According to DFT-r2SCAN, the Σ83 (119)[1-10] symmetric tilt grain boundary in rock-salt TiC (remark: a lower structure may exist) has a shortest C–C interatomic distance of 1.39 angstrom, a minimum interatomic distance between C and Ti of 1.97 angstrom and a shortest Ti–Ti interatomic distance of 2.86 angstrom. At the DFT-r2SCAN level, the (31-44) twin boundary in WC-type WC shows a minimum C–C separation of 1.58 angstrom, a min. C-W interatomic distance, d<sub>min</sub> of 2.11 angstrom and a minimum W–W separation of 2.56 angstrom. At the DFT-r2SCAN level, carbon in No. 227 ((001)[100] shear loading, all other σ<sub>ij</sub> = 0) (remark: past the first instability in r2SCAN) shows a shortest C–C bond length at peak stress among bonds present in the unstrained crystal of 1.43 angstrom and a longest C–C bond length at peak stress (bonds as defined in the unstrained crystal) of 1.81 angstrom.